Calculated properties

| compound | case | method | remark | Ni 2p3/2 binding energy shift relative to the substrate peak [eV] |
|---|---|---|---|---|
| bare (010) surface of NiSi (space group Pnma, b < a and b < c) | surface Ni atom (bonded to 4 Si, and to C and Al of the adsorbate; 0.3 Å above the adsorbate-free surface's top heavy atom) beside intact adsorbed AlMe3, θ = 0.89 nm⁻² | RPBE ΔSCF on r2SCAN+rVV10 geometries | its lab check passed, but had no case like this; the thin slab distorts; the surface is metastable, as it has a lower form; at best metastable, as a reacted form is lower | -0.53 |